Formula & System & Theory & Remark & (+2/+1) charge transition level above the VBM of 4H-SiC [eV] & (+1/0) charge transition level above the VBM of 4H-SiC [eV] \\
\hline
Si dangling bond (backed by three C) with P in place of the Si near the interface of SiO2 on the polar faces of 4H-SiC (model 3) & 0.7 Å into the 4H-SiC from interface 1, the Si face, (0001), of 4H-SiC against SiO2 & HISS & one site in one model; the same calculation in HSE06 missed its lab check & 0.02 & 1.03 \\